Within r²SCAN, Rb₄KU₃O₁₂ [Im3̄m] is found to have a formation energy of -2.81 eV per atom.
Y10PdAl3 [P63/mmc] was studied in r²SCAN, where its formation energy equals -0.35 eV per atom.
Within r²SCAN, ScCo2B4 [Immm] is found to have a formation energy of -0.46 eV per atom.
Within r²SCAN, MgIn2Ge [P4/mmm] is found to have a formation energy of 0.05 eV per atom.
KOsSbO₆ [Imma] was studied in r²SCAN, where its formation energy equals -1.44 eV per atom.
ordered Zr₀.₅Ti₀.₅GeSb [P4mm] was studied in r²SCAN, where its formation energy equals -0.54 eV per atom.
NdPdTl [P-62m] was studied in r²SCAN, where its formation energy equals -0.72 eV per atom.
Within r²SCAN, TaVPt₁₄ [P4/mmm] is found to have a formation energy of -0.37 eV per atom.
Sr₂MnS₃ [Pnma] was studied in r²SCAN, where its formation energy equals -2.00 eV per atom.
Zr2PtZn [P4/mmm] was studied in r²SCAN, where its formation energy equals -0.65 eV per atom.
Within r²SCAN, MnFe₅Al₆ [Cmmm] is found to have a formation energy of -0.27 eV per atom.
RbGdTe₂ [R3̄m] was studied in r²SCAN+rVV10, where its formation energy equals -1.63 eV per atom.
Within r²SCAN+rVV10, Rb₂KAlCl₆ [Fm3̄m] is found to have a formation energy of -2.15 eV per atom.
LaCuSnS3 [P21/m] was studied in r²SCAN, where its formation energy equals -1.17 eV per atom.
TlTaSe₃ [Pnma] was studied in r²SCAN+rVV10, where its formation energy equals -0.76 eV per atom.
Y2FeGa6 [Fm-3m] was studied in r²SCAN, where its formation energy equals -0.53 eV per atom.